| Crystal | Case | Method | Remark | Result |
|---|---|---|---|---|
| rearranged form of amorphous Si3N4 with NH2 and NH | one impact of a neutral 50 eV Ar atom, incident at 75° from the normal, on a line that passes 0.93 Å from H 0.8 Å below the top and 1.55 Å from N 1.4 Å below the top, slab at 0 K, depths below the host's highest atom, negative above it | r²SCAN molecular dynamics | one trajectory, not a mean; a learned potential made the glass | depth of the projectile at t = 22.6 fs -0.16 Å; depth of the projectile at t = 27.2 fs -0.14 Å; depth of the projectile at t = 54.4 fs -0.30 Å; depth of the projectile at t = 81.6 fs -0.55 Å; depth of the projectile at t = 108.7 fs -1.02 Å; depth of the projectile at t = 135.8 fs -1.69 Å |
| a-SiO$_{2}$ with F (reconstructed) | one impact of a neutral 25 eV Xe atom, incident along the normal, on a line that passes 0.56 Å from F 1.4 Å below the top and 0.92 Å from Si 2.3 Å below the top, slab at 0 K, depths below the host's highest atom, negative above it | r²SCAN molecular dynamics | the slab is thin for this impact; one trajectory, not a mean; a learned potential made the glass | depth of the projectile at t = 85 fs 1.59 Å; depth of the projectile at t = 191.8 fs 2.70 Å; depth of the projectile at t = 317.8 fs 1.62 Å; depth of the projectile at t = 473.8 fs -0.70 Å; depth of the projectile at t = 590.8 fs -2.57 Å |